Calculated properties

compound; symmetry; method; result
rhombohedral Ca3CrN3; R-3; DFT (r2SCAN); net magnetic moment 0.00 μB per atom
orthorhombic Tb2AuGe6; Amm2; DFT (r2SCAN); "density 8.56 g/cm³; energy above competing phases 144 meV/atom; states at Fermi level 0.27 per eV per atom"